According to GGA-PBEsol, a neutral vacant hafnium site in a sheet of Hf1 Te6 Ti2 (36-atom cell) (remark: doubtful) has a work function of 5.1 eV.
According to HSE, the (11-20) surface of V2AlN in P63/mmc (4.3 Å film) has a work function of 3.9 eV.
According to HSE, a slab model of the (001) surface of Al1 Pd2 (about 15 Å thick, with Au for the outermost Pd) (remark: doubtful) has a work function of 4.8 eV.
At the HSE12 level, Cu2 Sn1 Sr1(11-20) in R-3m (8.9 Å film) (remark: doubtful: this k-mesh is coarse for a metal) shows a work function of 3.6 eV.
At the MS1 level, Al1 Cu1 Nb1(110) in I4mm (16.2 Å film) shows a work function of 4.1 eV.
According to r²SCAN, C1 N1 Ta2(11-20) in P3m1 (4.8 Å film) has a work function of 3.7 eV.
At the r²SCAN level, Ir4 Ni1(0001) in R-3m (10.7 Å film) shows a work function of 5.5 eV.
According to DFT-LDA, the (110) surface of Zr2ZnIn in P4/mmm (6.4 Å film) has a work function of 3.4 eV.
According to HISS, Se4 Sn1 Y5(100) in I4/m (4.6 Å film) (remark: doubtful) has a work function of 2.8 eV.
At the r²SCAN level, the (100) surface of IrRh2Co4 in C2/m (8.5 Å film) shows a work function of 4.6 eV.
At the rev-vdW-DF2 level, Au2 Ca1 Ga2 Sr1(11-20) in P-3m1 (6.8 Å film) shows a work function of 3.6 eV.
According to GGA-PBEsol, Ga2 Mn2 Si1(10-10) in P-3m1 (10.4 Å film) has a work function of 4.5 eV.
According to GGA-PBEsol, the (110) surface of AgSn in I4/m (15.0 Å film) has a work function of 4.2 eV.
According to r2SCAN+rVV10, Ag7 Cu3(110) in P4/mmm (4.0 Å film) has a work function of 4.5 eV.
According to optPBE-vdW, Ge1 Sc5 Te4(100) in I4/m (9.1 Å film) has a work function of 3.5 eV.
At the r2SCAN+SOC level, Ag1 W1(100) in Cmme (4.7 Å film) shows a work function of 4.2 eV.
At the DFT-LDA level, Co3 Ge1 Ti2(10-10) in P63/mmc (12.5 Å film) shows a work function of 4.1 eV.
According to GGA-PBEsol, the (100) surface of InGaSSe in P2/m (14.2 Å film) has a work function of 5.2 eV.
At the HSE level, a slab model of the (010) surface of Co1 Ga2 Mg1 (about 7 Å thick (on the ordered crystal's own axes), with Sn for the outermost Ga) (remark: doubtful: this k-mesh is coarse for a metal) shows a work function of 4.6 eV.
At the HISS level, Ge1 Nb1(001) in P213 (15.3 Å film) shows a work function of 4.1 eV.
At the GGA-PBEsol level, manganese(10-10) in P63/mmc (8.5 Å film) (remark: doubtful) shows a work function of 4.8 eV. In experiments on Mn (I-43m), the work function is 3.8 eV (photoelectric).
At the HSE level, a slab model of the (100) surface of Ag4 Al3 (about 11 Å thick ({211} on the underlying cubic axes), with Cu for the outermost Ag) shows a work function of 4.4 eV.
At the WC level, face-centered cubic rhodium(001) (17.0 Å film) shows a work function of 5.2 eV. Measurements on Rh (Fm-3m) find a work function of 4.6 eV (photoelectric).
According to r²SCAN, a slab model of the (110) surface of Cr1 Ir1 Mn1 Si1 (about 8 Å thick, with Nb for the outermost Cr) (remark: doubtful) has a work function of 4.5 eV.
At the vdW-DF-cx level, a slab model of the (101) surface of Mo4 Si3 V1 (about 11 Å thick (on the ordered crystal's own axes), with W for the outermost Mo) shows a work function of 4.3 eV.
At the GGA-PBEsol level, Mn1 Rh1 Te1(110) in F-43m (10.7 Å film) shows a work function of 4.4 eV.
According to HSE, Ca1 P1 Pt1(001) in P213 (9.3 Å film) has a work function of 4.0 eV.
At the GGA-PBEsol level, Al1 Ru3 Sc2(100) in Cmmm (4.3 Å film) shows a work function of 3.9 eV.
At the PBEsol+D3(BJ) level, the (11-20) surface of AuSn2Sb in R3m (4.1 Å film) shows a work function of 4.6 eV.
According to DFT-LDA, the (101) surface of Ru4FeGa5 in P4/mmm (11.7 Å film) has a work function of 4.2 eV.
At the HSE level, Cr2 Pt8 V1(001) in Immm (11.5 Å film) shows a work function of 5.0 eV.
According to r2SCAN+D3(BJ), the (11-20) surface of HfTaCN in P3m1 (7.7 Å film) has a work function of 3.9 eV.